Crystal, Space group, Case, Functional, Remark, Volume per atom [Å³/atom]
SiN2, Pa-3, +1.2% uniaxial strain along [001], r²SCAN, -, 7.4
In2Al2PAs3, Cmmm, at 2 GPa, PET-OMat-S (machine-learned potential), -, 20.2
MnNi5, P-62m, -2.25% (0001) biaxial strain, HSE12s, doubtful, 12.4
CrCo2Se4, C2/m, -, PBEsol, -, 16.0